Simulation summary

ordered Si0.5Ge0.5 [P-3m1], on the lattice of SiSn / PET-MAD-S 1.6 (machine-learned potential) / Voigt–Reuss–Hill shear modulus 37.69 GPa / Hill-averaged Young's modulus 77.19 GPa / single-crystal elastic constant C11 86.62 GPa / single-crystal elastic constant C12 8.22 GPa / single-crystal elastic constant C13 -2.87 GPa / single-crystal elastic constant C33 68.50 GPa
Cu2InGaSe4 [I-4], -3% biaxial strain in the (001) plane / DFT (PBE) / (001) out-of-plane strain 3.628 %
Sb2SeTe2, sheet, +3.6% biaxial strain in its plane / DFT (PBEsol) / elastic strain energy 18.48 meV atom⁻¹ / mean in-plane stress (σxx + σyy)/2 (negative in compression) 2.598 N/m
PrZnSbO [P4/nmm] / MACE-MPA-0 (machine-learned potential) / average volume per atom 21.3 Å^3/atom
B2NSb [Amm2] / PBE+D4 / calculated band gap 0.00 eV
ordered Sn0.5Ge0.5O2 [Pmn21], -1% uniaxial strain along [100] / mBJ / average electron effective mass 0.28 m_e
InAl4BN6 [P3m1] / PET-OMat-S (machine-learned potential) / single-crystal elastic constant C11 -42.82 GPa / single-crystal elastic constant C12 477.2 GPa / single-crystal elastic constant C13 95.75 GPa / single-crystal elastic constant C33 404.3 GPa / single-crystal elastic constant C44 64.33 GPa
AuCu5Sn6 [P-3m1], +0.75% uniaxial strain along [0001] / r2SCAN meta-GGA / electronic DOS in a window of about ±0.4 eV centered on the Fermi energy 0.308 states/eV per atom / elastic strain energy 0.373 meV atom⁻¹ / longitudinal stress in uniaxial tension (+) or compression (−) 0.977 GPa
ordered InSe0.5S0.5, isolated sheet / optB88-vdW / electron affinity 4.64 eV
cubic LaH2 / rSCAN / electronic DOS in a window of about ±0.2 eV centered on the Fermi energy 0.303 states/eV per atom / mean Fermi speed 5.353 10⁵ m/s
Tl6BiSbO6 [Cm] / DFT (PBE) / average volume per atom 25.0 Å^3/atom
KCrAs2O7 [C2], -4.5% biaxial strain in the (001) plane / DFT (PBEsol) (remark: doubtful: the cells may differ in a second way, such as a distortion that only some of them made, so their differences needn't come from the stated change) / average electron effective mass 0.72 m_e